Calculations on Pd$_{2}$Rh$_{3}$Nb in P$\bar{3}$m1 with r²SCAN yield a mass density of 11.63 g/cm³, an energy relative to competing phases of 33 meV per atom, an E$_{coh}$ per atom of 5.53 eV per atom and a density of states at the Fermi level of 0.85 per eV per atom.
Calculations on Pt$_{2}$Pd$_{5}$Fe$_{2}$ in Cm with r²SCAN yield a mass density of 13.09 g/cm³, an energy relative to competing phases of 6 meV per atom, an E$_{coh}$ per atom of 4.78 eV per atom and a density of states at the Fermi level of 0.52 per eV per atom.
With r²SCAN, we obtain for Cr$_{2}$InNa$_{2}$S$_{6}$ in C2/m a mass density of 3.40 g/cm³, an energy relative to competing phases of 74 meV per atom, an E$_{coh}$ per atom of 3.69 eV per atom and a density of states at the Fermi level of 0.48 per eV per atom.
With r²SCAN, we obtain for Ag2TeO3 in P21/c a mass density of 7.09 g/cm³, an energy relative to competing phases of 32 meV per atom and an E$_{coh}$ per atom of 3.39 eV per atom.